Formula  Symmetry  Theory  Remark  Net moment [μB per atom]
monoclinic Pm$_{4}$NiO$_{7}$  C2/m  DFT (r2SCAN)  4f moments left out  0.00
K2HgO2  I4/mmm  r2SCAN+D4  -  0.00